First-principles data

Formula; System; Method; Remark; Share of the assigned vibration in the band [%]
a-SiO2 surface at a coverage of 4.1 OH/nm²; band of the bend of SiH bonded to Cl and two O (2 modes per cell) at the reacting site after the step O-SiHCl2* + H2O → O-SiHCl(OH)* + HCl (earlier: SiHCl3 binds at O-H and loses Cl as HCl), 1.5 nm² surface cell; r2SCAN+rVV10; "one small patch, and a learned potential made the glass; the product may have lower forms"; 67
β-Si3N4(0001) with 6.0 NH2 and 6.0 NH per nm²; "band of the rock of CH3 bonded to Si (mixed with the antisymmetric Si-C stretch of CH3 bonded to Si; skeletal bend at Si bonded to two C and two N; the 2nd highest in wavenumber of 4 such; one mode per cell) at the reacting site after the step N-H* + SiMe3(NMe2) → N-SiMe2(NMe2)* + CH4, 1.5 nm² cell"; r2SCAN+rVV10; the product may have lower forms; 36
Si0.5Ge0.5(100)-(2×1) at 1 ML H coverage (one H on each dimer atom); "band of the bend of GeH bonded to Ge and two Si (mixed with the bend of GeH bonded to two Ge and Si; 4 modes per cell), 1.2 nm² surface cell"; r2SCAN+rVV10; one random arrangement of the alloy; 74
hydroxylated α-Al2O3(0001), with 15.3 bridging OH per nm²; "band of the bend of OH bonded to two Al (the 3rd highest in wavenumber of 4 such; 4 modes per cell) at the reacting site after the step O-H* + O-MoF5* → (O)2MoF4* + HF (earlier: MoF6 binds at O-H and loses F as HF), 1.4 nm² cell"; r2SCAN+rVV10; the product may have lower forms; 72
Ge(100)-(2×1), with one H on each dimer atom; "band of the rock of CH3 bonded to C (mixed with the rock of CH2 bonded to C and N; the 3rd highest in wavenumber of 4 such; one mode per cell) at the reacting site after the step Ge-H* + Hf(NEtMe)4 → Ge-Hf(NEtMe)3* + HNEtMe, 1.3 nm² cell"; r2SCAN+rVV10; the product may have lower forms; 46
H/Si(111) at 1 ML coverage (one H atop each surface Si); "band of the skeletal bend at Mo bonded to Cl, two O and Si (mixed with the motion of the slab's own bonds; Mo-Cl stretch of Cl bonded to Mo; one mode per cell) at the reacting site after the step Si-H* + MoO2Cl2 → Si-MoO2Cl* + HCl, 1.2 nm² surface cell"; r2SCAN+rVV10; "the product may have lower forms; less sure, as it couples to atoms that were held"; 57
NH2/H-terminated AlN(10-10) (one NH2 on each surface Al, one H on each surface N); "band of the scissor of NH2 bonded to Al (mixed with the scissor of NH2 bonded to Al and Mo; 5 modes per cell) at the reacting site after the step N-H* + MoO2Cl2 → N-MoO2Cl* + HCl, 0.9 nm² surface cell"; r2SCAN+rVV10; the product may have lower forms; 77
hydroxylated (-111) surface of monoclinic HfO2 with 2.3 terminal OH/nm² and 2.3 bridging OH/nm²; "band of the Hf-Cl stretch of Cl bonded to Hf (mixed with the skeletal bend at Hf bonded to three Cl and three O; skeletal bend at Hf bonded to Cl and six O; one mode per cell) at the reacting site after the step O-H* + HfCl4 → O-HfCl3* + HCl, 1.3 nm² surface cell"; r2SCAN+rVV10; "the product may have lower forms; less sure, as it couples to atoms that were held"; 46
Cu(111) (clean); "band of the bend of NH bonded to C and two Cu (the 2nd highest in wavenumber of 4 such; one mode per cell) at the reacting site after the step aniline → NHPh* + H* (aniline dissociates at a bond to H), 0.9 nm² surface cell"; r2SCAN+rVV10; the product may have lower forms; 45
hydroxylated tetragonal SrTiO3(001), SrO-ended, with 3.3 OH that bridge two Sr and 3.3 lattice OH per nm²; "band of the skeletal bend at OH bonded to two Sr and Ti (mixed with the skeletal bend at OH bonded to two Sr; 3 modes per cell), 1.2 nm² surface cell"; r2SCAN+rVV10; "the real surface's full reconstruction is left out; less sure, as it couples to atoms that were held"; 67
otherwise H-saturated 2×1 Si0.25Ge0.75(001) surface; "band of the rock of GeH3 bonded to Si (mixed with the motion of the slab's own bonds; 4 modes per cell) at the reacting site after the step Ge2H6(g) → GeH3* + GeH3* (at the two atoms of one dimer (bare Si and bare Si)), 2.5 nm² surface cell"; r2SCAN+rVV10; the product may have lower forms; 66
zinc-blende ZnS(110), with one H2S for each top Zn, a third of them split into SH and H; "band of the wag of SH2 bonded to Zn (the lower in wavenumber of 2 such; 3 modes per cell), 1.2 nm² cell"; r2SCAN+rVV10; -; 77
bare Ru(0001); "band of the rock of CH3 bonded to O (mixed with the up-and-down vibration of H bonded to three Ru; 2 modes per cell) at the reacting site before the step OMe* + H* → MeOH (earlier: MeOH dissociates at a bond to H), 1.0 nm² cell"; r2SCAN+rVV10; -; 74
hydroxylated MgO(111), with 13.1 bridging OH per nm²; "band of the torsion of CH3 bonded to Si (mixed with the motion of the slab's own bonds; 2 modes per cell) at the reacting site after the step O-H* + SiMe3(NMe2) → O-SiMe3* + HNMe2, 0.9 nm² surface cell"; r2SCAN+rVV10; "the product may have lower forms; less sure, as it couples to atoms that were held"; 59
OH/H-terminated GaN(10-10) (one OH on each surface Ga, one H on each surface N); "band of the torsion of OH bonded to Ga (mixed with the skeletal bend at NH bonded to three Ga; 6 modes per cell), 1.0 nm² surface cell"; r2SCAN+rVV10; less sure, as it couples to atoms that were held; 80